Simulation summary

Compound, Case, Theory, Remark, Result
surface dissociation step SiH2F* + * → SiHF* + H* on Co/Si-terminated CoSi(100), -, harmonic transition-state theory on optB88-vdW//rev-vdW-DF2, the same calculation in rev-vdW-DF2 missed its lab check on barriers, "decadic logarithm of the forward rate coefficient in s⁻¹ at 200 °C 10.2; decadic logarithm of the forward rate coefficient in s⁻¹ at 300 °C 10.7; decadic logarithm of the forward rate coefficient in s⁻¹ at 400 °C 11.1; log10(k_rev/s⁻¹) at 300 °C, per site at unit coverages 13.0"
the reaction cyclo[CH(O)CHCH2CH2CHCH]* + O* → cyclo[CH(O)CHCH2CHCHCH]* + OH* on Ir(111), -, harmonic transition-state theory on r²SCAN+rVV10//rev-vdW-DF2, "the same calculation in rev-vdW-DF2 missed its lab check on barriers; a lower path, on which other bonds change too, may exist", "200 °C forward rate constant per site at unit coverages, log10(k/s⁻¹) 0.3; 300 °C forward rate constant per site at unit coverages, log10(k/s⁻¹) 2.6; 400 °C forward rate constant per site at unit coverages, log10(k/s⁻¹) 4.2; log10(k_rev/s⁻¹) at 300 °C, per site at unit coverages -1.8"
RuO(acac)* → RuO* + acac* on Ru(10-11), acac: acetylacetonate, harmonic transition-state theory on RPBE//rev-vdW-DF2, DFT didn't follow the whole path, "decadic logarithm of the forward rate coefficient in s⁻¹ at 200 °C 8.1; decadic logarithm of the forward rate coefficient in s⁻¹ at 300 °C 9.1; decadic logarithm of the forward rate coefficient in s⁻¹ at 400 °C 9.9; log10(k_rev/s⁻¹) at 300 °C, per site at unit coverages 8.3"
AlH3Cl(a) → AlH3(a) + Cl(a) on the W(110) facet, -, harmonic transition-state theory on rev-vdW-DF2, this method missed its lab check on barriers, "decadic logarithm of the forward rate coefficient in s⁻¹ at 200 °C 8.3; decadic logarithm of the forward rate coefficient in s⁻¹ at 300 °C 9.1; decadic logarithm of the forward rate coefficient in s⁻¹ at 400 °C 9.7; log10(k_rev/s⁻¹) at 300 °C, per site at unit coverages 8.8"
the reaction cyclo[C(CHCH3)CHCHCHCH]* → cyclo[C(CHCH2)CHCHCHCH]* + H* on Al-terminated RuAl(100), -, harmonic transition-state theory on RPBE//rev-vdW-DF2, -, "decadic logarithm of the forward rate coefficient in s⁻¹ at 200 °C 0.8; decadic logarithm of the forward rate coefficient in s⁻¹ at 300 °C 3.0; decadic logarithm of the forward rate coefficient in s⁻¹ at 400 °C 4.6; log10(k_rev/s⁻¹) at 300 °C, per site at unit coverages 6.5; log10 γ at 300 °C, γ = reaction probability per gas-surface collision -3.4"
dissociation of adsorbed CH2OH into CHOH* and H* on Al-terminated Al3Ti(110), -, harmonic transition-state theory on rev-vdW-DF2, this method missed its lab check on barriers, "decadic logarithm of the forward rate coefficient in s⁻¹ at 200 °C 3.7; decadic logarithm of the forward rate coefficient in s⁻¹ at 300 °C 5.3; decadic logarithm of the forward rate coefficient in s⁻¹ at 400 °C 6.4; log10(k_rev/s⁻¹) at 300 °C, per site at unit coverages 10.3"
the reaction Co(EtCp)* → Co(cyclo[C(CHCH3)CHCHCHCH])* + H* on Al/Co-terminated CoAl(110), -, harmonic transition-state theory on RPBE//rev-vdW-DF2, the program warned about an electronic state, "decadic logarithm of the forward rate coefficient in s⁻¹ at 200 °C 5.0; decadic logarithm of the forward rate coefficient in s⁻¹ at 300 °C 6.3; decadic logarithm of the forward rate coefficient in s⁻¹ at 400 °C 7.3; log10(k_rev/s⁻¹) at 300 °C, per site at unit coverages 8.5"
the reaction Al(hfac)(CH3)* → Al(CH3)* + hfac* on Rh(211), hfac: hexafluoroacetylacetonate, harmonic transition-state theory on rev-vdW-DF2, this method missed its lab check on barriers, "decadic logarithm of the forward rate coefficient in s⁻¹ at 200 °C 0.8; decadic logarithm of the forward rate coefficient in s⁻¹ at 300 °C 3.1; decadic logarithm of the forward rate coefficient in s⁻¹ at 400 °C 4.7; log10(k_rev/s⁻¹) at 300 °C, per site at unit coverages 8.1"
Ti(CH3)I3* → TiI3* + CH3* on Al-terminated γ-TiAl(110), -, harmonic transition-state theory on rev-vdW-DF2, this method missed its lab check on barriers, "decadic logarithm of the forward rate coefficient in s⁻¹ at 200 °C 8.4; decadic logarithm of the forward rate coefficient in s⁻¹ at 300 °C 9.4; decadic logarithm of the forward rate coefficient in s⁻¹ at 400 °C 10.0; log10(k_rev/s⁻¹) at 300 °C, per site at unit coverages 9.2"
reaction Ru(CH3C(CH)C(CH2)CH3)* → Ru* + CH3C(CH)C(CH2)CH3* on Ru/Si-terminated CsCl-type RuSi(110), -, harmonic transition-state theory on r²SCAN+rVV10//rev-vdW-DF2, "the same calculation in rev-vdW-DF2 missed its lab check on barriers; a much lower path may exist; an earlier saddle may be higher; only an estimate, as no saddle converged", "decadic logarithm of the forward rate coefficient in s⁻¹ at 200 °C -6.7; decadic logarithm of the forward rate coefficient in s⁻¹ at 300 °C -3.4; decadic logarithm of the forward rate coefficient in s⁻¹ at 400 °C -1.1; log10(k_rev/s⁻¹) at 300 °C, per site at unit coverages 4.9"
bond cleavage in CH3CHC* yielding CH2CHC* and H* on the Mo/N-terminated (001) facet of β-phase Mo2N, -, harmonic transition-state theory on r²SCAN+rVV10//rev-vdW-DF2, the same calculation in rev-vdW-DF2 missed its lab check on barriers, decadic logarithm of the forward rate coefficient in s⁻¹ at 200 °C 5.4; decadic logarithm of the forward rate coefficient in s⁻¹ at 300 °C 6.7; decadic logarithm of the forward rate coefficient in s⁻¹ at 400 °C 7.6
CH3C(CH2)CH2(a) → CH3C(CH)CH2(a) + H(a) on the Mo(110) facet, -, harmonic transition-state theory on RPBE//rev-vdW-DF2, -, "decadic logarithm of the forward rate coefficient in s⁻¹ at 200 °C 8.9; decadic logarithm of the forward rate coefficient in s⁻¹ at 300 °C 9.7; decadic logarithm of the forward rate coefficient in s⁻¹ at 400 °C 10.3; log10(k_rev/s⁻¹) at 300 °C, per site at unit coverages 5.7"
reaction Mo(Cp)* → Mo(cyclo[CCHCHCHCH])* + H* on Si-terminated hexagonal MoSi2(10-11), -, harmonic transition-state theory on optB88-vdW//rev-vdW-DF2, the same calculation in rev-vdW-DF2 missed its lab check on barriers, "decadic logarithm of the forward rate coefficient in s⁻¹ at 200 °C -5.4; decadic logarithm of the forward rate coefficient in s⁻¹ at 300 °C -2.3; decadic logarithm of the forward rate coefficient in s⁻¹ at 400 °C -0.1; log10(k_rev/s⁻¹) at 300 °C, per site at unit coverages -1.4"
reaction Hf(N(CH3)2)3(NH2)* → Hf(N(CH3)2)2(NH2)* + N(CH3)2* on Hf/N-terminated HfN(100), -, harmonic transition-state theory on optB88-vdW//rev-vdW-DF2, the same calculation in rev-vdW-DF2 missed its lab check on barriers, decadic logarithm of the forward rate coefficient in s⁻¹ at 200 °C 0.8; decadic logarithm of the forward rate coefficient in s⁻¹ at 300 °C 3.0; decadic logarithm of the forward rate coefficient in s⁻¹ at 400 °C 4.6
dissociation of adsorbed SiI2 into SiI* and I* on Si-terminated NbSi2(10-12), -, harmonic transition-state theory on rev-vdW-DF2, this method missed its lab check on barriers; the surface itself rearranges, decadic logarithm of the forward rate coefficient in s⁻¹ at 200 °C 11.8; decadic logarithm of the forward rate coefficient in s⁻¹ at 300 °C 11.9; decadic logarithm of the forward rate coefficient in s⁻¹ at 400 °C 12.0
surface reaction SiI3OCH(CH2N(CH3)2)(CH3)(ads) → dmap(ads) + SiI3(ads) on Ni/Si-terminated NiSi(111), dmap: 1-dimethylamino-2-propoxide, harmonic transition-state theory on r²SCAN+rVV10//rev-vdW-DF2, "the same calculation in rev-vdW-DF2 missed its lab check on barriers; a lower path, on which other bonds change too, may exist; it probably has a faster way to split; only an estimate, as no saddle converged", "decadic logarithm of the forward rate coefficient in s⁻¹ at 200 °C -0.2; decadic logarithm of the forward rate coefficient in s⁻¹ at 300 °C 2.0; decadic logarithm of the forward rate coefficient in s⁻¹ at 400 °C 3.5; log10(k_rev/s⁻¹) at 300 °C, per site at unit coverages -9.4; log10 γ at 300 °C, γ = reaction probability per gas-surface collision -1.3"